DFT results

Task: estimate the scalar-relativistic Hartree-Fock result for an isolated pair of neutral Rb and Mo atoms (lowest electronic state found, relative to the separate atoms) (remark: not checked against measurements).
Answer: interaction energy (0.3 Å apart) 9636.8 eV, interaction energy (0.4 Å apart) 4544.2 eV, interaction energy (0.45 Å apart) 3292.2 eV, interaction energy (0.5 Å apart) 2347.8 eV, interaction energy (0.6 Å apart) 1285.2 eV and interaction energy (0.7 Å apart) 771.3 eV

Task: estimate the scalar-relativistic ωB97M-V result for an isolated neutral O–Ti atom pair (lowest electronic state found, relative to the separated-atom limit) (remark: not checked against measurements).
Answer: interaction energy (0.4 Å apart) 788.4 eV, interaction energy (0.45 Å apart) 583.2 eV, interaction energy (0.5 Å apart) 428.8 eV, interaction energy (0.6 Å apart) 228.4 eV, interaction energy (0.7 Å apart) 121.8 eV and interaction energy (0.8 Å apart) 65.42 eV

Q: What does scalar-relativistic PBE0 give for an isolated neutral Zr–Mo atom pair (lowest electronic state found, relative to the separated-atom limit) (remark: not checked against measurements)?
A: The interaction energy (0.7 Å apart) is 821.7 eV, the interaction energy (0.8 Å apart) is 503.1 eV, the interaction energy (0.9 Å apart) is 304.8 eV, the interaction energy (1 Å apart) is 183.2 eV, the interaction energy (1.1 Å apart) is 110.0 eV and the interaction energy (1.2 Å apart) is 65.51 eV.

Q: What does scalar-relativistic PBE0 give for an isolated neutral B–Sc atom pair (lowest electronic state found, relative to the separated-atom limit) (remark: not checked against measurements)?
A: The interaction energy (1.4 Å apart) is 2.236 eV, the interaction energy (1.5 Å apart) is 0.900 eV, the interaction energy (1.6 Å apart) is 0.019 eV and the interaction energy (1.8 Å apart) is -1.613 eV.

Task: estimate the scalar-relativistic r2SCAN result for an isolated pair of neutral Mg and Cl atoms (lowest electronic state found, relative to the separate atoms) (remark: not checked against measurements).
Answer: interaction energy (1.5 Å apart) 5.161 eV, interaction energy (1.6 Å apart) 1.784 eV, interaction energy (1.8 Å apart) -1.899 eV and interaction energy (2 Å apart) -3.291 eV

Task: estimate the scalar-relativistic Hartree-Fock result for an isolated neutral Lu–Bi atom pair (lowest electronic state found, relative to the separated-atom limit) (remark: not checked against measurements; lacks spin-orbit coupling, which matters here).
Answer: interaction energy (2 Å apart) 7.264 eV, interaction energy (2.2 Å apart) 2.909 eV, interaction energy (2.4 Å apart) 0.903 eV and interaction energy (2.6 Å apart) -0.105 eV

Q: What does scalar-relativistic LDA give for an isolated pair of neutral Sb and Xe atoms (lowest electronic state found, relative to the separate atoms) (remark: not checked against measurements)?
A: The interaction energy (0.8 Å apart) is 779.8 eV, the interaction energy (0.9 Å apart) is 498.3 eV, the interaction energy (1 Å apart) is 321.2 eV, the interaction energy (1.1 Å apart) is 211.8 eV, the interaction energy (1.2 Å apart) is 143.5 eV and the interaction energy (1.3 Å apart) is 99.28 eV.

Task: estimate the scalar-relativistic ωB97M-V result for an isolated pair of neutral Cu and Rh atoms (lowest electronic state found, relative to the separate atoms) (remark: not checked against measurements).
Answer: interaction energy (0.7 Å apart) 576.8 eV, interaction energy (0.8 Å apart) 335.9 eV, interaction energy (0.9 Å apart) 204.2 eV, interaction energy (1 Å apart) 126.3 eV, interaction energy (1.1 Å apart) 78.23 eV and interaction energy (1.2 Å apart) 48.25 eV

Q: What does scalar-relativistic CCSD(T) give for an isolated neutral Ne–Lu atom pair (lowest electronic state found, relative to the separated-atom limit) (remark: not checked against measurements; less sure, as one determinant describes the pair poorly)?
A: The interaction energy (0.9 Å apart) is 116.5 eV.

Task: estimate the scalar-relativistic CCSD(T) result for an isolated neutral Pb–Bi atom pair (lowest electronic state found, relative to the separated-atom limit) (remark: not checked against measurements; lacks spin-orbit coupling, which matters here).
Answer: interaction energy (2 Å apart) 4.721 eV, interaction energy (2.2 Å apart) 0.598 eV, interaction energy (2.4 Å apart) -1.144 eV and interaction energy (2.6 Å apart) -1.792 eV

Q: What does scalar-relativistic MP2 give for an isolated neutral Xe–Ta atom pair (lowest electronic state found, relative to the separated-atom limit) (remark: not checked against measurements)?
A: The interaction energy (0.6 Å apart) is 2286.2 eV, the interaction energy (0.7 Å apart) is 1308.9 eV, the interaction energy (0.8 Å apart) is 777.3 eV, the interaction energy (0.9 Å apart) is 484.5 eV, the interaction energy (1 Å apart) is 313.1 eV and the interaction energy (1.1 Å apart) is 206.3 eV.

Task: estimate the scalar-relativistic PBE0 result for an isolated pair of neutral Zn and Sr atoms (lowest electronic state found, relative to the separate atoms) (remark: not checked against measurements).
Answer: interaction energy (3.25 Å apart) 0.035 eV and interaction energy (3.5 Å apart) -0.058 eV

Q: What does scalar-relativistic MP2 give for an isolated pair of neutral C and Au atoms (lowest electronic state found, relative to the separate atoms) (remark: not checked against measurements)?
A: The interaction energy (0.5 Å apart) is 748.5 eV, the interaction energy (0.6 Å apart) is 420.4 eV, the interaction energy (0.7 Å apart) is 237.8 eV, the interaction energy (0.8 Å apart) is 135.8 eV, the interaction energy (0.9 Å apart) is 78.51 eV and the interaction energy (1 Å apart) is 45.39 eV.

Task: estimate the scalar-relativistic MP2 result for an isolated neutral Si–Sn atom pair (lowest electronic state found, relative to the separated-atom limit) (remark: not checked against measurements).
Answer: interaction energy (1.3 Å apart) 30.19 eV, interaction energy (1.4 Å apart) 19.59 eV, interaction energy (1.5 Å apart) 12.28 eV, interaction energy (1.6 Å apart) 7.200 eV, interaction energy (1.8 Å apart) 1.310 eV and interaction energy (2 Å apart) -1.198 eV

Task: estimate the scalar-relativistic CCSD(T) result for an isolated neutral Ar–Cr atom pair (lowest electronic state found, relative to the separated-atom limit) (remark: not checked against measurements).
Answer: interaction energy (1.1 Å apart) 51.91 eV, interaction energy (1.2 Å apart) 35.43 eV, interaction energy (1.3 Å apart) 24.32 eV, interaction energy (1.4 Å apart) 16.75 eV, interaction energy (1.6 Å apart) 7.835 eV and interaction energy (1.8 Å apart) 3.694 eV

Task: estimate the scalar-relativistic ωB97M-V result for an isolated pair of neutral Na and Pd atoms (lowest electronic state found, relative to the separate atoms) (remark: not checked against measurements).
Answer: interaction energy (0.2 Å apart) 9330.4 eV, interaction energy (0.25 Å apart) 5730.7 eV, interaction energy (0.3 Å apart) 3745.8 eV, interaction energy (0.35 Å apart) 2590.1 eV, interaction energy (0.4 Å apart) 1864.3 eV and interaction energy (0.45 Å apart) 1354.1 eV

Q: What does scalar-relativistic PBE0 give for an isolated pair of neutral Mg and Pb atoms (lowest electronic state found, relative to the separate atoms) (remark: not checked against measurements; lacks spin-orbit coupling, which matters here)?
A: The interaction energy (1.6 Å apart) is 12.44 eV, the interaction energy (1.8 Å apart) is 5.752 eV, the interaction energy (2 Å apart) is 2.269 eV, the interaction energy (2.2 Å apart) is 0.466 eV, the interaction energy (2.4 Å apart) is -0.411 eV and the interaction energy (2.6 Å apart) is -0.778 eV.

Task: estimate the scalar-relativistic CCSD(T) result for an isolated pair of neutral Co and Bi atoms (lowest electronic state found, relative to the separate atoms) (remark: not checked against measurements; lacks spin-orbit coupling, which matters here).
Answer: interaction energy (1 Å apart) 196.7 eV, interaction energy (1.1 Å apart) 126.3 eV, interaction energy (1.4 Å apart) 33.79 eV, interaction energy (1.5 Å apart) 21.28 eV, interaction energy (1.6 Å apart) 13.13 eV and interaction energy (2.2 Å apart) -0.529 eV

Q: What does scalar-relativistic PBE0 give for an isolated neutral Mo–Ta atom pair (lowest electronic state found, relative to the separated-atom limit) (remark: not checked against measurements; lacks spin-orbit coupling, which matters here)?
A: The interaction energy (1.1 Å apart) is 125.1 eV, the interaction energy (1.2 Å apart) is 73.68 eV, the interaction energy (1.3 Å apart) is 42.19 eV, the interaction energy (1.4 Å apart) is 22.83 eV, the interaction energy (1.5 Å apart) is 11.13 eV and the interaction energy (1.6 Å apart) is 4.331 eV.

Task: estimate the scalar-relativistic Hartree-Fock result for an isolated neutral Nb–Ir atom pair (lowest electronic state found, relative to the separated-atom limit) (remark: not checked against measurements; lacks spin-orbit coupling, which matters here).
Answer: interaction energy (1.8 Å apart) 3.646 eV and interaction energy (2 Å apart) 1.175 eV

Task: estimate the scalar-relativistic MP2 result for an isolated neutral Cs–Ta atom pair (lowest electronic state found, relative to the separated-atom limit) (remark: not checked against measurements; lacks spin-orbit coupling, which matters here; less sure, as one determinant describes the pair poorly).
Answer: interaction energy (2 Å apart) 5.939 eV and interaction energy (2.2 Å apart) 2.462 eV

Q: What does scalar-relativistic r2SCAN give for an isolated neutral Mn–Se atom pair (lowest electronic state found, relative to the separated-atom limit) (remark: not checked against measurements)?
A: The interaction energy (0.25 Å apart) is 8922.8 eV, the interaction energy (0.3 Å apart) is 5831.5 eV, the interaction energy (0.35 Å apart) is 4010.9 eV, the interaction energy (0.4 Å apart) is 2714.3 eV, the interaction energy (0.45 Å apart) is 1891.1 eV and the interaction energy (0.5 Å apart) is 1361.8 eV.

Q: What does scalar-relativistic LDA give for an isolated neutral Rb–Bi atom pair (lowest electronic state found, relative to the separated-atom limit) (remark: not checked against measurements; lacks spin-orbit coupling, which matters here)?
A: The interaction energy (3 Å apart) is -1.199 eV.

Q: What does scalar-relativistic Hartree-Fock give for an isolated neutral Ni–I atom pair (lowest electronic state found, relative to the separated-atom limit) (remark: not checked against measurements)?
A: The interaction energy (0.3 Å apart) is 9114.4 eV, the interaction energy (0.35 Å apart) is 6129.5 eV, the interaction energy (0.4 Å apart) is 4304.7 eV, the interaction energy (0.45 Å apart) is 3070.6 eV, the interaction energy (0.5 Å apart) is 2186.5 eV and the interaction energy (0.6 Å apart) is 1181.6 eV.